DFT results

crystal & symmetry & theory & remark & result \\
\hline
Ag$_2$BGaO$_4$ & I$\bar{4}$ & N12-SX & - & calculated smallest direct gap 2.349 eV \\
CoPd2In2 & P3m1 & PET-OMat-S (machine-learned potential) & without LO-TO splitting & highest zone-center phonon 194 cm-1 \\